Computed values

| formula | method | adatom–Mo bond length (shortest) at the most stable site [angstrom] | had at the global-minimum site (zero at the clean surface's outermost atom) [angstrom] | Bader charge at the lowest-energy site [e] | abs(μ_spin) on the adatom (Hirshfeld, lowest site) [μ_B] |
|---|---|---|---|---|---|
| isolated Ti_ad on Mo(110) (biaxial tension, ε = 1.5%) | r²SCAN+rVV10 | 2.52 | 1.94 | 0.74 | 1.16 |